Calculated properties

DFT (PBE) gives orthorhombic Cs2PbSnICl5 [Pmmm] a unit-cell parameter a of 5.669 Å, a b-axis length of 6.159 Å, a lattice parameter c of 11.34 Å, a ρ of 3.756 g/cm3 and a mean nearest-neighbour distance of 3.066 Å.
SevenNet-0 (machine-learned potential) predicts that rhombohedral IrCo3GeSi3 [R3] has a compression modulus of 183 GPa.
EAM (force field) predicts that FeCoPd [P3m1] (-2% uniaxial strain along [0001]) has a volume per atom of 12.6 Å³ per atom.
DFT (PBE) predicts that InGaP2 [Pmn21] has a unit-cell parameter a of 4.044 Å, a b-axis length of 8.127 Å, a lattice parameter c of 5.725 Å, a ρ of 4.351 g/cm3, a mean nearest-neighbour distance of 2.427 Å and a shortest center-to-vertex distance in the In coordination polyhedron of 2.547 Å.
DFT-LDA gives Mo3ReS8 [P-6m2] (at 1 GPa) a computed bandgap energy of 0.00 eV.
PET-OMAD-S (machine-learned potential) gives rhombohedral Sb [R-3m] (+1% uniaxial strain along [11-20]) a strain energy Es of 0.605 meV per atom and a σ (uniaxial, tension positive) of 0.640 GPa.
SevenNet-l3i5 (machine-learned potential) gives orthorhombic ordered Ge0.5Sn0.5O2 [Cmmm] (+1.5% uniaxial strain parallel to [010]) a strain energy Es of 2.694 meV per atom and a σ (uniaxial, tension positive) of 4.996 GPa.
mBJ gives monoclinic Y3InAlN5 [Cm] (remark: doubtful) a harmonic average of the effective mass of holes over crystal directions of 0.787 m_0.
DFT (PBE) gives InAuO [Cmme] (at 1.5 GPa) a longest In bond length in the first coordination shell of 2.366 Å and a (V − V0)/V0 of -3.876 %.
DFT (PBEsol) gives tetragonal Pb2CuTeO6 [I4/m] a volume per atom of 12.9 Å³ per atom.
DFT (PBEsol) gives full-Heusler MnFe2Si a maximum local spin moment of 2.430 Bohr magnetons.
HSE06@PBE gives a 2D slab of In3Al2GaSe6 (using the In3Al2GaS6 cell parameters) a computed Eg (direct) of 2.116 eV.